First-principles data

We ran DFT (r2SCAN) on Ca₆Si₂SO (space group C2/m) and found that its mean O–neighbor distance (6 nearest neighbors) is 2.417 Å and its mean S–neighbor distance (6 nearest neighbors) is 2.681 Å.
We ran DFT (r2SCAN) on Ti₁₂C₃ON₂ (space group Cmm2) and found that its mean O–neighbor distance (6 nearest neighbors) is 2.095 Å.